Calculated properties

* NaLiMg2F6 (R3, No. 146): r²SCAN volumetric mass density 2.98 g/cm³, decomposition energy (negative if stable) 29 meV/atom, cohesive energy per atom 4.65 eV per atom
* NaBiO2 (C2/c): r²SCAN volumetric mass density 7.06 g/cm³, decomposition energy (negative if stable) -19 meV/atom, cohesive energy per atom 3.74 eV per atom
* Tl2PbSiTe4 (I-42m): r²SCAN+rVV10 volumetric mass density 7.24 g/cm³, decomposition energy (negative if stable) 16 meV/atom, cohesive energy per atom 3.13 eV per atom
* Mn2FeAsO6 (R3, No. 146): r²SCAN+U volumetric mass density 5.27 g/cm³, decomposition energy (negative if stable) 31 meV/atom